At the r²SCAN+rVV10 level, polar orthorhombic ZrO2 with Ge substituting for 6.25% of the cations ((001) film at 0% biaxial strain, one quasi-random Zr30Ge2O64 cell) shows a mean Bader charge of Ge of 2.52 e, a mean Bader charge of Zr of 2.69 e and a mean Bader charge of O of -1.34 e.